Computed values

crystal, space group, system, method, remark, result, measured
ordered Sr0.25Ca0.75O, Cmmm, -, hybrid DFT (HSE06), -, computed min. direct gap 5.09 eV; D_calc 3.86 g cm⁻³; energy relative to the most stable decomposition products 27 meV/atom, -
CdZn3O4, P-43m, -, r2SCAN+rVV10, -, shear modulus μ 29 GPa; Young's modulus of elasticity 82 GPa, -
NbIBr2Cl(103) surface, Immm, -, r2SCAN+rVV10, may be polar, surface formation energy 0.27 J/m^2, -
Pt3Se4, C2/m, -, r2SCAN+D4, -, heat of formation -0.20 eV per atom, -
Cr5B3, I4/mcm, "(213) surface, no spin", DFT (r2SCAN), -, E_vac − E_F 4.71 eV, Cr5B3 (I4/mcm): work function = 2.74 eV (298 K)
K4NaTa5O15, Pmm2, (120) surface, DFT (r2SCAN), -, surface formation energy 1.12 J/m^2, -
ZnInAsTe, R3m, -, DFT (r2SCAN), -, ε_∞ (r2SCAN) 10.18, -
Mn5PdS8, C2/m, temperature: 300, DFT (r2SCAN), "without scattering by electrons or spins; metallic, and in good metals electrons carry most of the heat; the lattice part leaves out scattering by electrons, so may be too high", "LTC in the direction of easiest heat flow at room temperature from the phonon Boltzmann equation at the r2SCAN level 6.40 W/(m·K); κ_L (avg., isotopically pure, 300 K, r2SCAN-BTE) 5.88 W/(m·K); κ_L along a at room temperature (BTE, r2SCAN) 5.55 W/(m·K); b-axis lattice thermal conductivity at room temperature from the Boltzmann transport equation with r2SCAN 5.64 W/(m·K); lattice contribution to the c-axis thermal conductivity at room temperature from Boltzmann transport theory at the r2SCAN level 6.03 W/(m·K)", -
Hg2CdTeSe2, Cmc2_1, -, r2SCAN+rVV10, -, cell volume per atom 30.7 Å3/atom, -
Mg2CoZn3, R-3m, (11-23) surface, DFT (r2SCAN), -, surface formation energy 1.28 J/m^2, -
Y3GaSe2, C2/m, "temperature: 300, grain: 20, mass of: Se, mass: 27.0", "Boltzmann equation in r2SCAN, with Se's mass set to 27", "without scattering by electrons; metallic, and in good metals electrons carry most of the heat; the lattice part leaves out scattering by electrons, so may be too high", "r2SCAN Boltzmann-transport lattice thermal conductivity κ_lat at room temperature, averaged over x, y and z, with the mass of one element artificially changed 8.31 W/(m·K); lattice thermal conductivity along the most conductive direction at room temperature (BTE, r2SCAN, atomic mass of one element changed) 9.15 W/(m·K); r2SCAN BTE phonon thermal conductivity κ_ph in the direction of poorest heat conduction at room temperature, with one element assigned a different mass 7.69 W/(m·K); r2SCAN-BTE phonon thermal conductivity anisotropy factor (highest/lowest direction) at room temperature after changing the atomic mass of one element 1.19; direction-averaged κ_L at room temperature without isotope scattering (r2SCAN phonon BTE, modified atomic mass for one element) 8.37 W/(m·K); a-axis lattice thermal conductivity κ_lat at room temperature with mass substitution on one element (r2SCAN, phonon BTE) 9.03 W/(m·K)", -
ZnIn2SnP4, I-42m, -, r2SCAN+rVV10, -, D_calc 4.67 g cm⁻³; energy relative to the most stable decomposition products 8 meV/atom; cohesive energy of the solid 3.38 eV per atom, -
defect chalcopyrite ZnGa2S4(100) surface, -, -, DFT (r2SCAN), -, ionization energy 6.51 eV, -
Gd3GaO, Pnma, -, DFT (r2SCAN), -, computed band gap 0.00 eV, -
KInS2, P6_3/mmc, -, r2SCAN+rVV10, -, largest longitudinal-mode acousto-optic figure of merit 2.02 10⁻¹⁵ s³/kg; Brillouin figure (n⁷p²/ρv)_max 100 10⁻⁹ m² s/kg; orientation-averaged dn/dp 1.48 10⁻³ per GPa; maximum stress-optic coefficient 7.76 per TPa, -
ordered PdIn0.5Al0.5(100) surface, Fm-3m, -, DFT (r2SCAN), -, surface formation energy 1.40 J/m^2, -
CaFeF5, P21/c, -, hybrid DFT (HSE06), -, computed min. direct gap 5.12 eV, -
pseudowollastonite-type SrGeO3, C2/c, -, "r2SCAN with independent particles and HSE06's gap, at 589 nm", -, birefringence at 589 nm (if below the direct band gap) 0.076; refractive index n at 589 nm (below the direct band gap) 1.70, -
Ti7Nb3Ga3Sb3, P-62m, -, r2SCAN+rVV10, the magnetic order is undecided, maximum magnetic moment on an individual atom 0.42 μB; μ_0M 0.00 T; magnitude of the spin polarisation of the Fermi-level density of states 0.00 %; energy gain of the FM state over the most stable alternative spin configuration -3 meV per magnetic atom, -
Cu2CoO3, Pmmn, -, DFT (r2SCAN), -, net spin moment 0.00 μB per atom, -
Ta2SiC, P6_3/mmc, -, DFT (r2SCAN), -, heat of formation -0.57 eV per atom, -
RuAuBe2, Fm-3m, -, r2SCAN+rVV10, -, D_calc 11.71 g cm⁻³; energy relative to the most stable decomposition products 52 meV/atom; cohesive energy of the solid 4.83 eV per atom; N(E_F) 0.25 per eV per atom, -
Fe9Co7, Pm-3m, -, DFT (r2SCAN), -, "proportion of the positive part of the thermal expansion coefficient α at room temperature cancelled by phonons with Grüneisen parameter γ < 0, from the r2SCAN functional 0.00 %; direction-averaged CLTE at room temperature (full QHA with r2SCAN) 8.7 ppm/K", -
CuMgGaSe3, Cm, -, r2SCAN+rVV10 with independent particles and HSE06's gap, -, polarization-dependent absorption edge shift 0.44 eV; high-frequency dielectric constant ε_∞ in the independent-particle approximation 6.56; theoretical maximum solar cell efficiency for a film 500 nm thick 28.4 %; optical absorption coefficient α at 589 nm 6.06 per μm, -
Hf2Cr2C3, C2/m, -, "r2SCAN, Reuss's bound at 300 K", -, r2SCAN Reuss-averaged bulk modulus at room temperature 180.4 GPa, -
Ag2Al2SeS3, C2, -, r2SCAN+rVV10, -, heat of formation -0.85 eV per atom, -
TaCo2B2, I4/mmm, -, DFT (r2SCAN), -, cell volume per atom 9.5 Å3/atom, -
Y3SiS2, Immm, -, DFT (r2SCAN), -, bulk modulus K 84 GPa, -
La2BC, C2/m, -, "r2SCAN, with independent particles", -, optical constant k of the film at 193 nm 1.52; film RI at 193 nm 1.34; absorber thickness for OD = 3 at λ = 193 nm 72 nm, -
wurtzite CdS, P6_3mc, carriers: electrons, hybrid DFT (HSE06), -, "smallest HSE06 direct gap between the first and second conduction bands near the band edge 1.56 eV; minimum direct CB1–CB2 splitting near the CBM (HSE06, up to 5 eV) 1.56 eV", -
Y4N3, R-3m, -, "r2SCAN+rVV10, with independent particles", -, optical constant k of the film at 365 nm 0.71; film RI at 365 nm 2.39, -
TlMoO2(PO4), Fddd, -, "HSE06 with spin-orbit coupling where it matters, over all directions", -, electron effective mass 3.59 mₑ, -